Calculated properties

Calculations on the pair of substitutional Al on the Si site and off-centre substitutional C on the Ni site in orthorhombic NiSi in Pnma, No. 62 (MnP prototype, 96-site cell, d_pair = 2.17 Å, d_sites = 2.36 Å, 2 host atoms neighboring both defects, C adjacent to 3 Si + 1 Ni) with RPBE on rescaled r²SCAN geometries (remark: not checked against measurements; may include binding to the vacancy beside C; the interaction reaches far, so further shells and periodic images may matter) yield an Eb (positive if bound) of 0.257 eV.

Calculations on one Si atom on free-standing graphene with a divacancy rebuilt as three pentagons and three heptagons with HSE06-D3(BJ) on r²SCAN+rVV10 geometries (remark: barely checked against measurements) yield a binding energy Eb at the lowest-energy site (with respect to the isolated atom, positive for binding) of 3.40 eV and a change in adsorption energy from the pristine sheet to the deepest site, negative if more strongly bound of -2.86 eV.

With r²SCAN+rVV10, we obtain for Cs single atom + V_Se(top) in free-standing 1T-HfSe₂ monolayer (remark: this method missed its lab check) an Eb at the lowest-energy site, relative to the free atom (positive = bound) of 2.68 eV, an E_f at the lowest-energy site (μ_Cs = bulk Cs) of -1.91 eV and a relative energy of the deepest site (zero: adatom on pristine sheet) of 0.19 eV.

With RPBE-D3(0) on r²SCAN+rVV10 geometries, we obtain for one Cl atom on free-standing monolayer 1H-WS2 with one S vacancy in the upper face (remark: barely checked against measurements) a binding energy Eb at the lowest-energy site (with respect to the isolated atom, positive for binding) of 2.51 eV, a deepest-site binding energy relative to ½ Cl₂ (negative if favourable) of -1.21 eV and a change in adsorption energy from the pristine sheet to the deepest site, negative if more strongly bound of -1.66 eV.

Calculations on one Sc atom on free-standing monolayer 1T-TiS2 with one S vacancy in the upper face with rev-vdW-DF2 on r²SCAN+rVV10 geometries (remark: the same calculation in r2SCAN+rVV10 missed its lab check; a lower state that displaces an atom of the sheet isn't counted) yield an Eb at the lowest-energy site, relative to the free atom (positive = bound) of 5.67 eV and a relative energy of the deepest site (zero: adatom on pristine sheet) of 0.43 eV.

Calculations on one bromine atom on suspended defect-free graphene with r²SCAN+rVV10 (remark: barely checked against measurements; may not be converged) yield a binding energy Eb at the lowest-energy site (with respect to the isolated atom, positive for binding) of 0.74 eV and a deepest-site binding energy relative to ½ Br₂ (negative if favourable) of 0.41 eV.

With PBEsol on rescaled r²SCAN geometries, we obtain for the Ta_Mo-C_i pair in cubic Mo in Im3̄m, No. 229 (108-atom host supercell) (remark: not checked against measurements) a binding energy of the lowest-energy configuration found (positive = attractive) of 0.141 eV.

Calculations on one Cr atom on free-standing pristine monolayer WSe₂ in the 1H phase, under 6% biaxial tension with RPBE on r²SCAN+rVV10 geometries (remark: the same calculation in r2SCAN+rVV10 missed its lab check) yield an Eb at the lowest-energy site, relative to the free atom (positive = bound) of 1.40 eV.